Q: What does r2SCAN give for tetragonal Cd<sub>4</sub>Cu [#139]?
A: The D<sub>calc</sub> is 8.872 g/cm^3, the average distance from each atom to its closest neighbor is 2.885 Å, the lattice parameter along the a axis is 3.086 Å, the lattice constant c is 20.17 Å and the average distance from the Cd site to its 12 nearest neighbors is 3.053 Å.